DFT results

Task: estimate the LDA result for sodium silicide (NaSi₆) [#63].
Answer: density of states within about 0.4 eV of the Fermi level 0.238 states/eV per atom

Task: estimate the HSE06 result for the intermetallic Ti₂Pt₃(001) surface [#63] (4.6 Å film).
Answer: calculated band gap 0.00 eV

Task: estimate the LDA result for intermetallic Pd₉Sn₂Pb [#164].
Answer: calculated band gap 0.00 eV

Q: What does MS-B86bl give for PtNi3B2 [Fmm2]?
A: The calculated band gap is 0.00 eV.

Q: What does r²SCAN give for the ordered In₀.₆Al₀.₄Sb(100) surface [#44] (4.5 Å film)?
A: The ionization energy is 5.16 eV.

Task: estimate the HSE06 result for substitutional Cu on the Cd site (CuCd) in CdInSbS [#160] (1 in 7) (remark: doubtful: it includes the strain energy of another functional's geometry).
Answer: substitution energy 1.16 eV

Q: What does rVV10 give for neutral interstitial H (Hᵢ) in TaMoS₂Te₂ [#6] (24-atom cell, from the pure elements)?
A: The formation energy is -0.25 eV.

Task: estimate the r²SCAN result for substitutional Zn on the Cu site (ZnCu) in copper mercury fluoride (CuHgF₅) [#12] (1 in 4).
Answer: substitution energy -1.30 eV

Task: estimate the r²SCAN result for the (100) surface of silver niobium selenide (AgNbSe₃) [#63] (6.9 Å film).
Answer: electron affinity 5.10 eV

Task: estimate the PBEsol result for the MnSbS₂Cl(010) surface [#62] (5.7 Å film) (remark: not the ground state).
Answer: electron affinity 4.44 eV

Q: What does r²SCAN give for a film with its surfaces parallel to the (100) planes of Ca₄GeS₅ (about 9 Å thick (on the ordered crystal's own axes))?
A: The ionization energy is 4.36 eV.

Task: estimate the optB86b-vdW result for niobium rhodium phosphide (NbRhP) [#62] (remark: doubtful: it includes the strain energy of another functional's geometry).
Answer: formation energy -0.89 eV per atom